With PBEsol ΔSCF on r2SCAN+rVV10 geometries, we obtain for a Si atom (in H8NSi3; bonded to 3 H and N; one of 2 alike) of the adsorbed product of the step O-H* + SiH3(NSi2H6) → O-SiH2(NSi2H6)* + H2 on am-SiO₂ with a surface OH concentration of 4.1 per nm² (coverage 0.69 per nm²) (remark: not checked against measurements; one small patch, and a learned potential made the glass; the surface is metastable, as it has a lower form; the product may have lower forms) a chemical shift of the silicon 2p3/2 binding energy relative to silicon bound to 3 H and N in SiH₃(NSi₂H₆) vapour of -0.56 eV.

With HISS, we obtain for interstitial Cl in amorphous In-Ga-Zn-O with an In:Ga:Zn atomic ratio of 2:3:1 (at a site where it rests at charge -1 as a chloride ion, with Cl bonded to In at 2.62 Å, Ga at 2.66 Å, In at 2.69 Å, In at 2.72 Å, Fermi level at the conduction band minimum, against ½Cl2) (remark: a learned potential made the glass; not checked against measurements; one site in one model) an E_f (q = -1) of -1.45 eV.

Calculations on the P21/c phase of ZrO₂ (clamped to the polar phase's (001) plane at 0% biaxial strain, in its own lowest orientation) with r2SCAN+rVV10 yield a crystallographic density of 5.889 g/cm³ and an effective frequency of the polar phonons of 350 cm^-1.

Calculations on CaZn₂Si₂ in I4/mmm (r2SCAN structure) with DFT (r2SCAN) yield a specific Sharvin conductance, (001) plane of 0.233 ×10¹⁵ S/m², a specific Sharvin conductance, (100) plane of 0.305 ×10¹⁵ S/m², a specific Sharvin conductance, (110) plane of 0.295 ×10¹⁵ S/m², a specific Sharvin conductance, (101) plane of 0.301 ×10¹⁵ S/m² and a specific Sharvin conductance, (111) plane of 0.294 ×10¹⁵ S/m².

With PBEsol (partly with r2SCAN force constants) + T-matrix and Boltzmann transport, we obtain for Sb on Al's site in wurtzite AlN in P63mc (charge -2, no free-carrier scattering, 1e20 defects/cm³, averaged over directions) (remark: the same calculation in r2SCAN missed its lab check on dopants that give free carriers; the defect's scattering is probably a little low; from a small supercell, whose images affect the defect strongly) a lattice thermal conductivity reduction at 300 K of 77 % and a defect-induced thermal resistivity at 300 K of 11 m K/kW.

With DD-PBE0 on HSE06 geometries, we obtain for Al at the In position in c-In₂O₃ (charge +1, spin 1/2, on the In site with 6 O at a mean 2.19 Å, about C2 symmetry, nucleus: In with 5 O at 2.11 to 2.19 Å, 2.53 Å from the atom with the most spin, mean of 2 alike) (remark: the isotropic part lacks core polarization) an A_iso(¹¹⁵In) of -127 MHz and an anisotropic ¹¹⁵In hyperfine interaction constant b (A∥ = a + 2b) of 2.75 MHz.

Calculations on site-exchange disorder in AuAl₂ in Fm3̄m (long-range order parameter 0.74, where 1 is ordered and 0 random, atoms at rest, averaged over directions) with LDA + Kubo-Greenwood on PBEsol geometries (remark: not checked against measurements; spin-orbit coupling, which is left out, would probably raise it) yield a residual electrical resistivity of 26.9 μΩ·cm.

Calculations on CH₂ on the N/Ti-terminated (100) surface of TiN with RPBE//rev-vdW-DF2 (remark: the same calculation in rev-vdW-DF2 missed its lab check) yield a formation energy relative to CH₄(g) and H₂(g) of 2.42 eV.

With rev-vdW-DF2, we obtain for P replacing one S atom in isolated 1L puckered GeS (remark: such values missed their lab check) a (1+/0) thermodynamic transition level above the valence band edge of -0.01 eV, a (1+/0) thermodynamic transition level below the conduction band edge of 1.67 eV, a position of the +1/0 defect transition level relative to E_vac of -5.17 eV, a (0/1-) thermodynamic transition level above the valence band edge of 0.69 eV, a (0/1-) thermodynamic transition level below the conduction band edge of 0.96 eV and a position of the 0/-1 defect transition level relative to E_vac of -4.46 eV.

With harmonic transition-state theory on rev-vdW-DF2, we obtain for the reaction H2O* + O* → 2 OH* on Mo/N-terminated β-Mo2N(001) (remark: this method missed its lab check on barriers; a lower minimum than the products' lies just after the saddle; no saddle, as the path falls straight to the products) a lg(k_rev/s⁻¹) at 300 °C, site-normalised, unit coverages of 11.4.

With r2SCAN+rVV10//rev-vdW-DF2, we obtain for the reaction 5/6 TaSi2(s) + Ta(CH3)3Cl2(g) → 7/6 SiC(s) + 11/6 TaC(s) + 1/2 SiCl4(g) + 9/2 H2(g) (remark: this method missed its lab check, putting depositions too far uphill) a ΔE_rxn (electronic) of -1.03 eV, a ΔG_rxn (200 °C, each gas at 1 bar) of -3.65 eV, a ΔG_rxn (300 °C, each gas at 1 bar) of -4.03 eV and a ΔG_rxn (400 °C, each gas at 1 bar) of -4.41 eV.

With RPBE, we obtain for a Cu vacancy defect in θ-CuAl₂ in I4/mcm (remark: not checked against measurements) a lowest eigenvalue of the elastic dipole tensor (positive for lattice expansion) of -4.1 eV, a second-largest principal component of the elastic dipole tensor (positive if the defect expands the lattice) of -3.6 eV and a highest principal component of the elastic dipole tensor, P_max (positive for expansion of the host) of -3.6 eV.